Calculated properties

An N atom (in C4H14N2OZr; bonded to 2 C and Zr; accepting an H bond from O) of the adsorbed product of the step O-Zr(NMe2)3* + H2O → O-Zr(NMe2)2(OH)* + HNMe2 (earlier: Zr(NMe2)4 binds at O-H and loses NMe2 as HNMe2) on amorphous Ta2O5 surface at a coverage of 4.7 OH per nm² (coverage 0.79 per nm²) was studied in r²SCAN+rVV10 (remark: one small patch, and a learned potential made the glass; the surface is metastable, as it has a lower form; one NMe2 had taken a further hydrogen beforehand, which the equation doesn't show; the product may have lower forms), where its bond length d(N-C) equals 1.46 Å, its bond length d(N-Zr) equals 2.06 Å, its H···A distance as acceptor A in O–H···A equals 1.96 Å and its Δz above the uppermost heavy atom of the adsorbate-free surface equals 1.4 Å.